First-principles data

| compound | symmetry | case | method | remark | CBM depth below vacuum [eV] | measured |
|---|---|---|---|---|---|---|
| ordered CdS0.6Se0.4 | Imm2 | (010) surface plane, 10.5 Å film | HSE06 hybrid DFT | - | 4.1 | - |
| Sr2AuN | R-3m | (11-20) surface, 5.7 Å film | HSE06 hybrid DFT | - | 2.7 | - |
| ZrHf2S4Se2 | Cm | 2D form, 2 layers | MGGAC | doubtful | 5.2 | - |
| GeHfO3 | R3m | (11-20) surface, 5.8 Å film | HSE06 hybrid DFT | - | 2.3 | - |
| MnC2O6 | R-3 | 2D form, 2 layers | HISS | - | 5.9 | - |
| ferroelectric orthorhombic zirconia | - | (110) surface plane, 3.6 Å film | r2SCAN+D3(BJ)-ATM | - | 2.2 | ZrO2 (phase not stated): electron affinity = 2.4 eV |
| AuCa2N | Cmcm | (110) surface plane, 6.8 Å film | DFT-LDA | - | 2.7 | - |
| SnEuF7 | P21 | (001) surface plane, 8.1 Å film | r2SCAN meta-GGA | - | 8.6 | - |
| Sr2AlGeP | P21/m | (010) surface, 12.7 Å film | HSE06 hybrid DFT | - | 2.8 | - |
| calcium stannate (CaSnO3) | R-3 | (10-11) surface plane, 18.2 Å film | r2SCAN meta-GGA | - | 2.5 | - |
| Pt2SnTiSe8 | Cm | 2D form, 2 layers | rVV10 | - | 5.1 | - |
| Mo2S2SeTe | C2/m | sheet, 3 layers | DFT-LDA | doubtful | 4.0 | - |